DFT results

Calculations on BaCaAu2Al2 [P-3m1] with r²SCAN yield an electric field gradient Vzz at Au of 22.3 ×10²¹ V/m², a gold electric field gradient (EFG) asymmetry parameter of 0.00, a magnitude of CQ(Au) of 295 MHz and a highest NQR transition frequency for Au of 147 MHz. Calculations on Sr2PtAu3Zn4 [P-4m2, #115] with r²SCAN yield an electric field gradient Vzz at Pt of 13.0 ×10²¹ V/m² and a platinum electric field gradient (EFG) asymmetry parameter of 0.00. Calculations on FePtSe4 [C2/m] with r2SCAN+rVV10 yield an electric field gradient Vzz at Fe of 12.0 ×10²¹ V/m² and an iron electric field gradient (EFG) asymmetry parameter of 0.16. With r²SCAN, we obtain for WMnIr2 [P4/mmm] an electric field gradient Vzz at W of -1.97 ×10²¹ V/m². With r²SCAN, we obtain for Nb12AuSn3 [Pmmm, #47] an electric field gradient Vzz at Au of 5.09 ×10²¹ V/m², a gold electric field gradient (EFG) asymmetry parameter of 0.14, a magnitude of CQ(Au) of 67.3 MHz and a highest NQR transition frequency for Au of 33.8 MHz. Calculations on NiPdAu2Bi6 [P21/c, #14] with r2SCAN+rVV10 yield an electric field gradient Vzz at Au of 6.52 ×10²¹ V/m², a gold electric field gradient (EFG) asymmetry parameter of 0.43, a magnitude of CQ(Au) of 86.2 MHz and a highest NQR transition frequency for Au of 44.4 MHz. With r²SCAN, we obtain for CaPtAuAl5 [Imm2] an electric field gradient Vzz at Au of 4.82 ×10²¹ V/m², a gold electric field gradient (EFG) asymmetry parameter of 0.70, a magnitude of CQ(Au) of 63.7 MHz and a highest NQR transition frequency for Au of 34.4 MHz. Calculations on KPtSn3 [I4mm, #107] with r²SCAN yield an electric field gradient Vzz at Pt of -2.96 ×10²¹ V/m² and a platinum electric field gradient (EFG) asymmetry parameter of 0.00. Calculations on Ti3AuC [Cmcm, #63] with r²SCAN yield an electric field gradient Vzz at Au of 26.0 ×10²¹ V/m², a gold electric field gradient (EFG) asymmetry parameter of 0.46, a magnitude of CQ(Au) of 344 MHz, a highest NQR transition frequency for Au of 178 MHz and a carbon electric field gradient (EFG) asymmetry parameter of 0.01. Calculations on HfPd2Pt [Cmcm, #63] with r²SCAN yield an electric field gradient Vzz at Pt of 19.5 ×10²¹ V/m² and a platinum electric field gradient (EFG) asymmetry parameter of 0.26. With r²SCAN, we obtain for Sr3AgAu2 [Cmmm, #65] an electric field gradient Vzz at Au of -1.74 ×10²¹ V/m², a gold electric field gradient (EFG) asymmetry parameter of 0.17, a magnitude of CQ(Au) of 23.1 MHz and a highest NQR transition frequency for Au of 11.6 MHz. Calculations on NiAuZn2 [I4/mmm, #139] with r²SCAN yield an electric field gradient Vzz at Au of 11.2 ×10²¹ V/m² and a gold electric field gradient (EFG) asymmetry parameter of 0.00.